Crystal & Symmetry & System & Functional & Remark & Electron affinity χ [eV] & observed \\
\hline
HgZn$_{2}$S$_{3}$ (mercury zinc sulfide) & Fdd2 & (100) surface, S termination above HgZn$_{2}$S, from the bulk band edges & r2SCAN & - & 4.64 & - \\
MgHgSe$_{2}$ (magnesium mercury selenide) & P3m1 & (10$\bar{1}$0) surface, MgSe termination above HgSe, from the bulk band edges & HSE06 & - & 4.84 & - \\
SrMn$_{2}$As$_{2}$ (strontium manganese arsenide) & I4/mmm & (101) surface, As termination above Mn, from the bulk band edges & r2SCAN & - & 4.11 & - \\
Sc$_{2}$O$_{2}$(SeO$_{3}$) & P2$_{1}$/c & (21$\bar{1}$) surface, OSe (out of Sc$_{2}$OSe) termination above O, half a plane of O, half a plane of O, O, 2 O, O, 2 Sc (out of Sc$_{2}$OSe) and Sc$_{2}$OSe, from the bulk band edges & r2SCAN & - & 2.25 & - \\
SrCoGe2O6 & C2/c & (110) surface, ending in O over CoO, from the bulk band edges & HSE06 & - & 3.46 & - \\
BaRu$_{2}$O$_{6}$ (barium ruthenium oxide) & P$\bar{3}$1m & (10$\bar{1}$1) surface, 2 O termination above Ru, from the bulk band edges & HSE06 & - & 4.55 & - \\
KPdPS$_{4}$(001) & P4$_{2}$/mnm & half a plane of K termination above S, from the bulk band edges & HSE06 & - & 2.21 & - \\
wurtzite aluminum antimonide(21$\bar{3}$0) & - & AlSb termination above AlSb, from the bulk band edges & HSE06 & - & 3.42 & AlSb (zincblende, F-43m): electron affinity 3.65 eV \\
ZnSe2O5 & C2/c & (11-1) surface, ending in O over Se, from the bulk band edges & r2SCAN & - & 2.93 & - \\
orthoferrite YFeO$_{3}$(100) & - & 2 O termination above Y, from the bulk band edges & HSE06 & - & 3.23 & - \\
Cu$_{2}$GaAlSe$_{2}$S$_{2}$(110) & C2 & Cu termination above S, Cu, Se and Al, from the bulk band edges & r2SCAN & - & 3.87 & - \\
lanthanum chromite(10$\bar{1}$1) & R$\bar{3}$c & half a plane of LaO termination above O, from the bulk band edges & r2SCAN+U & - & 1.23 & - \\
C16H12CdCl2N4O2 & C2/c & (001) surface, ending in H over H and H, from the bulk band edges & r2SCAN+rVV10 & - & 2.33 & - \\
Hg$_{2}$Cd$_{2}$ZnTe$_{5}$ (mercury cadmium zinc telluride) & I$\bar{4}$m2 & (001) surface, half a plane of Hg termination above Te and Cd, from the bulk band edges & r2SCAN+rVV10 & - & 4.57 & - \\
Y5Ir2O12 & C2/m & (001) surface, ending in YO2 over 2 O, from the bulk band edges & r2SCAN & - & 4.26 & - \\
CaCrP$_{2}$O$_{7}$(100) & P$\bar{1}$ & O termination above O, O and Ca, from the bulk band edges & r2SCAN+U & - & 2.83 & - \\
Sr2TmTaO6 & P21/c & (001) surface, ending in O over 2 Sr, from the bulk band edges & HSE06 & 4f levels left out & -0.29 & - \\
CuTi$_{2}$O$_{2}$(PO$_{4}$)$_{2}$(10$\bar{1}$) & P2$_{1}$/c & TiO$_{2}$ termination above O, from the bulk band edges & HSE06 & - & 4.59 & - \\
LaMoO4F & C2/m & (001) surface, ending in O over Mo, from the bulk band edges & HSE06 & - & 4.41 & - \\
Al(OH)2Br·2H2O & C2/c & (110) surface, ending in H over Br, from the bulk band edges & HSE06 & - & 2.08 & - \\
Ba$_{7}$Pd(BO$_{3}$)$_{6}$(10$\bar{1}$1) & R$\bar{3}$ & B termination above O, from the bulk band edges & HSE06 & - & 3.53 & - \\
In2Te3 & Imm2 & (010) surface, ending in half a plane of Te over Te and In, from the bulk band edges & HSE06 & - & 4.58 & - \\
Bi$_{2}$SeS$_{2}$(101) & Immm & Bi termination above S, from the bulk band edges & HSE06 & - & 3.79 & - \\
Sr2CuInO3S & P4/nmm & (102) surface, ending in O over In, SrO and Cu, from the bulk band edges & r2SCAN & - & 2.17 & - \\